Calculated properties

We ran RPBE//r2SCAN+rVV10 on the etch step *Ga + *AsH + HF(g) + H2O(g) → *Ga-F + *AsH-H + H2O(g) (HF splitting its H-F bond over Ga and AsH, with H2O as the proton's relay) on GaAs(100)-(2×2), ending in As dimers with one H each (1.28 nm² cell) (remark: not checked against measurements) and found that its intrinsic activation energy (relative to the adsorbed reactant) is 1.13 eV, its TS energy relative to separated reactants is 0.78 eV and its energy barrier of the back reaction from the adsorbed products is 0.47 eV. We ran HSE06-D3(BJ)//r2SCAN+rVV10 on the etch step (*Ge)2(*GeCl)GeCl + Cl2(g) → (*Ge)(*GeCl)GeCl2 + *GeCl (Cl2 breaking the Ge-Ge back bond) on mono-Cl-terminated Ge(100)-(2×1) (one Cl bonded to each dimer atom) (1.28 nm² supercell) (remark: r2SCAN+rVV10 missed its lab check on barriers; a lower path may exist; its electronic state is in doubt) and found that its intrinsic activation energy (relative to the adsorbed reactant) is 1.65 eV, its TS energy relative to separated reactants is 1.45 eV, its reverse activation barrier, E_a,rev is 2.85 eV and its overall activation barrier (maximum energy increase from any state to a subsequent one) is 1.65 eV. When the reaction O-SiH2(NEt2)* + H2 → O-SiH3* + HNEt2 (co-reactant's ligand exchange; following O-H* + SiH2(NEt2)2 → O-SiH2(NEt2)* + HNEt2; the grafted Si is bonded to one O of the surface) on α-cristobalite SiO2(101) with a single-silanol surface concentration of 4.9 × 10¹⁴ cm⁻² (cell area 1.63 nm²) is calculated with HSE06-D3(BJ)//r2SCAN+rVV10 with a ωB97M-V cluster correction (remark: r2SCAN+rVV10 missed its lab check on barriers; a lower path may exist), the E_a (from the adsorbed state) is 1.99 eV, the E_TS relative to the separated reactants is 1.92 eV, the back-reaction barrier from the surface-bound products is 1.59 eV and the largest energy rise from any state to any later state along the reaction coordinate, including product desorption is 1.99 eV. When the etch step (*N)2(*NH)SiBr + HF(g) → (*N)2SiBrF···*NH2 (HF adding across the Si-N back bond (to *NH)) on β-Si3N4(0001) surface with 6.0 NH2 groups and 6.0 NH groups per nm² (cell area 1.50 nm²) is calculated with HSE06-D3(BJ)//r2SCAN+rVV10 with a ωB97M-V cluster correction (remark: r2SCAN+rVV10 missed its lab check on barriers; a higher saddle may lie on the way), the energy barrier from the adsorbed reactants to the transition state is 1.70 eV. We ran HSE06-D3(BJ)//r2SCAN+rVV10 on the etch step ClF3(g) → Cl (on 2 O) + 3 F (each on 1 Ti) (ClF3 breaking its Cl-F bond) on bare tetragonal SrTiO3(001), TiO2-ended (1.21 nm² cell) (remark: not checked against measurements; a lower path may exist) and found that its intrinsic activation energy (relative to the adsorbed reactant) is 0.00 eV, its TS energy relative to separated reactants is -2.10 eV and its reverse activation barrier, E_a,rev is 3.60 eV. When the etch step Cl2(g) → Cl (on 1 Al) + Cl (on 1 O) (Cl2 breaking its Cl-Cl bond) on bare (1-102) surface of α-Al2O3 (cell area 1.22 nm²) is calculated with r2SCAN+rVV10 (remark: not checked against measurements; a lower path may exist), the energy barrier from the adsorbed reactants to the transition state is 0.51 eV, the barrier height relative to the separated reactants is -0.28 eV and the reverse activation barrier is 0.30 eV. When the etch step (*Si)3Si(OCH3) + HCl(g) → (*Si)2SiCl(OCH3) + *SiH (HCl breaking the Si-Si back bond) on H-covered Si(111) with one adatom bound to each topmost Si (cell area 1.15 nm²) is calculated with r2SCAN+rVV10 (remark: this method missed its lab check on barriers), the energy barrier from the adsorbed reactants to the transition state is 1.79 eV, the barrier height relative to the separated reactants is 1.44 eV and the reverse activation barrier is 1.58 eV. When the ligand transfer F* + BF2Cl → Cl* + BF3, which hands Cl to a top Li atom (originally bonded to 5 F) on LiF surface with (100) orientation (1.18 nm² supercell) is calculated with rev-vdW-DF2//r2SCAN+rVV10 (remark: r2SCAN+rVV10 missed its lab check on barriers; a lower path may exist; the saddle may be that of another motion), the intrinsic activation energy (relative to the adsorbed reactant) is 1.69 eV, the TS energy relative to separated reactants is 0.94 eV and the energy barrier of the back reaction from the adsorbed products is 0.43 eV. When the ligand transfer F* + PCl3 → Cl* + PFCl2, which hands Cl to a top Zn atom (originally bonded to 4 F and 1 O) on fluorinated wurtzite ZnO (10-10) surface with an F coverage of 11.9 nm⁻² (1.34 nm² supercell) is calculated with RPBE//r2SCAN+rVV10 (remark: r2SCAN+rVV10 missed its lab check on barriers; a higher saddle may lie on the way; the barrier may be largely the molecule's release from another site; the surface is metastable, as it has a lower form), the intrinsic activation energy (relative to the adsorbed reactant) is 0.69 eV, the TS energy relative to separated reactants is 1.29 eV and the energy barrier of the back reaction from the adsorbed products is 0.23 eV. We ran RPBE//r2SCAN+rVV10 on the etch step *NH + HBr(g) → Br (on 3 Mo) + *NH-H (HBr splitting its H-Br bond; once the site has reacted with 1 HBr) on bare beta-Mo2N(001) (1.44 nm² supercell) (remark: not checked against measurements; a barrierless path may exist; a higher saddle may lie on the way; a lower path may exist; its electronic state is in doubt; r2SCAN+rVV10's magnetism here may be an artefact; the saddle covers only a later part of the step; the surface is metastable, as it has a lower form) and found that its activation energy from the initial state is 1.41 eV and its TS energy relative to separated reactants is -0.58 eV. When the reaction Ge-S + HBr → Ge-Br + H-S of one molecule with one Ge-S bond in amorphous GeS2 (at one 2.35 Å bond picked for a low transition state, with the attacked Ge bonded to 2 S, and the leaving S to 2 Ge at an angle of 83° to the bond) is calculated with PBE0-D3(BJ) on r2SCAN+rVV10 geometries (remark: barely checked against measurements; a learned potential made the glass; probably about 0.2 eV too low, to judge by coupled cluster on molecules; next to no barrier is left with zero-point energy), the activation energy relative to the molecule's lowest-energy state next to the bond is 0.01 eV. When the ligand transfer F* + HI → I* + HF, which hands I to a top In atom (originally bonded to 3 O and 3 F) on fluorinated bixbyite In2O3(111), with 3.4 F per nm² (1.78 nm² cell) is calculated with HSE06-D3(BJ)//r2SCAN+rVV10 (remark: r2SCAN+rVV10 missed its lab check on barriers; the reagent may bind far more strongly at the surface's O), the intrinsic activation energy (relative to the adsorbed reactant) is 0.54 eV and the maximum energy climb along the path through desorption, from any state to a later one is 1.03 eV. When the ligand transfer F* + AlCl(CH3)2 → Cl* + AlF(CH3)2, which hands Cl to a top Al atom (originally bonded to 5 F; already with 2 Cl in place of as many F) on α-AlF3(01-12) at its fivefold site (1.92 nm² cell) is calculated with HSE06-D3(BJ)//r2SCAN+rVV10 (remark: r2SCAN+rVV10 missed its lab check on barriers; a higher saddle may lie on the way; a lower path may exist; other bonds change too; the barrier may be largely the molecule's release from another site), the intrinsic activation energy (relative to the adsorbed reactant) is 2.00 eV, the TS energy relative to separated reactants is -0.16 eV and the energy barrier of the back reaction from the adsorbed products is 0.61 eV. We ran HSE06-D3(BJ)//r2SCAN+rVV10 with a ωB97M-V cluster correction on the reaction CH3* + H* → CH4(g) (recombinative desorption) at neighbouring atoms of two dimers in one row (Ge-CH3 and Sn-H) on otherwise H-saturated Ge(001)(2×1) (2.56 nm² supercell) (remark: r2SCAN+rVV10 missed its lab check on barriers) and found that its activation energy is 2.68 eV and its reverse barrier height with respect to the products in their adsorbed state is 1.84 eV. We ran rev-vdW-DF2//r2SCAN+rVV10 on the etch step *TaBr + *Br → TaBr2(g) (the Ta is an adatom, and takes Br from the terrace) on Ta(110) at a terrace loading of 0.8 Br/nm² (1.23 nm² supercell) (remark: not checked against measurements; its electronic state is in doubt) and found that its activation energy is 0.55 eV and its energy barrier of the back reaction from the adsorbed products is 0.30 eV. When the etch step (*Ge)(*GeH)(*Si)SiH → the surface without it + SiH2(g) (SiH2 leaving, with its neighbour's H) on Si0.5Ge0.5(100)-(2×1):H (one H per dimer atom) (at the Si that starts bonded to H at 1.49, Si at 2.36, Ge at 2.40 and Ge at 2.45 Å, whose 2.40 Å bond breaks, whose 2.36 Å bond breaks, whose 2.45 Å bond breaks, 1.22 nm² cell) is calculated with rev-vdW-DF2//r2SCAN+rVV10 (remark: r2SCAN+rVV10 missed its lab check on barriers; for the first to leave a perfect terrace; one random arrangement of the alloy; the products lie above the transition state; the saddle covers only part of the step), the activation energy is 1.15 eV. When the reaction N-H* + BCl3 → N-BCl2* + HCl (first ligand exchange) on TiN(111) terminated by a full NH layer at the next N lattice sites (0.93 nm² supercell) is calculated with r2SCAN+rVV10 (remark: this method missed its lab check on barriers), the activation barrier from the adsorbed state is 0.80 eV, the transition state energy with respect to the isolated reactants is -0.10 eV, the reverse barrier height with respect to the products in their adsorbed state is 1.04 eV and the overall barrier height, largest energy difference between any state and a later, higher one, counting desorption is 0.80 eV. When the reaction AlCH3(g) + H* → AlH(CH3)* (insertion in a surface bond) at a surface C atom at a step's edge on H-covered 4H-SiC(0001) with bilayer steps (2.62 nm² cell) is calculated with r2SCAN+rVV10 (remark: not checked against measurements; a barrierless path may exist), the activation barrier from the adsorbed state is 1.16 eV, the transition state energy with respect to the isolated reactants is 0.84 eV, the barrier for the reverse reaction is 2.30 eV and the effective energy barrier (largest climb from any state to any later state on the path) is 1.16 eV. We ran RPBE//r2SCAN+rVV10 on the reaction 2 N (adatoms) → N2(g) (desorption of a group V dimer) at two adatoms in neighbouring hollows (bare N and bare N) on clean Al0.25Ga0.75N(0001) with N adatoms (not counting the cost of moving one adatom there from the 2×2 pattern, 1.04 nm² cell) (remark: not checked against measurements; a higher saddle may lie on the way; a spin crossing wasn't calculated; its electronic state is in doubt; one random arrangement of the alloy) and found that its activation energy is 2.26 eV. We ran r2SCAN+rVV10 on the reaction BCl3 → BCl2* + Cl* (dissociative adsorption) on adsorbate-free Pt(111) (1.07 nm² supercell) (remark: this method missed its lab check on barriers; its electronic state is in doubt) and found that its activation barrier from the adsorbed state is 0.10 eV, its transition state energy with respect to the isolated reactants is -1.10 eV, its barrier for the reverse reaction is 0.11 eV and its effective energy barrier (largest climb from any state to any later state on the path) is 0.10 eV. We ran ωB97M-V//r2SCAN+rVV10 on the ligand transfer F* + Sn(acac)2 → acac* + SnF(acac), which hands acac to the added Hf atom (originally bonded to 6 F) on (100) HfF4 with one additional HfF4 unit (1.52 nm² supercell) (remark: r2SCAN+rVV10 missed its lab check on barriers; a lower path may exist) and found that its intrinsic activation energy (relative to the adsorbed reactant) is 0.11 eV, its TS energy relative to separated reactants is -1.65 eV and its energy barrier of the back reaction from the adsorbed products is 0.95 eV. We ran ωB97M-V//r2SCAN+rVV10 on the ligand transfer F* + B(NMe2)3 → NMe2* + BF(NMe2)2, which hands NMe2 to a top La atom (originally bonded to 9 F) on LaF3 surface with (0001) orientation (1.33 nm² supercell) (remark: r2SCAN+rVV10 missed its lab check on barriers; a higher saddle may lie on the way; a lower path may exist; other bonds change too) and found that its intrinsic activation energy (relative to the adsorbed reactant) is 1.76 eV, its TS energy relative to separated reactants is 0.88 eV, its energy barrier of the back reaction from the adsorbed products is 0.17 eV and its maximum energy climb along the path through desorption, from any state to a later one is 2.07 eV. We ran RPBE//r2SCAN+rVV10 on the etch step (*As)2(*AsCl)InCl → the surface without it + InCl(g) (InCl leaving; once the site has reacted with 1 Cl2) on clean (110) surface of InAs (1.57 nm² supercell) (remark: not checked against measurements; it's only for a move to another site; other bonds change too; the saddle covers only part of the step; the saddle may be that of another motion) and found that its activation energy is 1.92 eV, its energy barrier of the back reaction from the adsorbed products is 1.01 eV and its maximum energy climb along the path through desorption, from any state to a later one is 1.92 eV. When the reaction Te-O + NH3 → Te-NH2 + H-O of one molecule with one Te-O bond in TeO2 (amorphous) (attack on Te bonded to 4 O, cleaving one typical 1.99 Å bond to O that bridges 2 Te at 123°) is calculated with r2SCAN on r2SCAN+rVV10 geometries (remark: barely checked against measurements; a learned potential made the glass; other bonds change too; probably about 0.2 eV too low, to judge by coupled cluster on molecules; includes the molecule's move from another atom, where it may react more easily; the attacked bond doesn't fully break), the activation energy relative to the molecule's lowest-energy state next to the bond is 1.58 eV.